orthorhombic Ba4SSeTe2 [Pmm2] / MS1 / computed band gap E<sub>g</sub> 2.07 eV